First-principles data

SSc2Se2 (#12)
functional: G0W0 with spin-orbit coupling
calculated electronic band gap: 1.87 eV

P2S6Tl2 (#71)
functional: HSE06
calculated electronic band gap: 2.74 eV

AuCsGeSe3 (#12)
functional: HSE06
calculated electronic band gap: 1.80 eV

Te4TlV2 (#12)
functional: r2SCAN+rVV10
calculated electronic band gap: 0.00 eV